Calculated properties

Q: What does DFT-HSE06 give for a Cl dopant on a C site (Cl_C) in 4H-silicon carbide (4H polytype, charge +2, spin 1/2, on the hexagonal site of C, about Cs symmetry, nucleus: C with 4 Si at 1.83 to 1.90 Å, 1.83 Å from the atom with the most spin, mean of 2 alike)?
A: The principal ¹³C hyperfine coupling constant of smallest magnitude is 12.8 MHz, the A(¹³C) principal value (second largest in magnitude) is 12.9 MHz, the ¹³C hyperfine principal value Azz (largest in magnitude) is 19.8 MHz and the core-polarization correction to the ¹³C Fermi-contact hyperfine coupling is -0.82 MHz.